When CdHgZnTe3 [P3m1] (-3.6% biaxial strain in the (0001) plane, other dimensions held) is calculated with DFT (PBEsol), the E_strained − E_unstrained is 28.36 meV atom⁻¹ and the average in-plane normal stress (+ tensile, − compressive) is -4.232 GPa.
We ran DFT (PBEsol) on BaSrHf2O6 [Fm-3m] ((110) in-plane biaxial strain of -0.8%) (remark: doubtful) and found that its E_strained − E_unstrained is 2.013 meV atom⁻¹.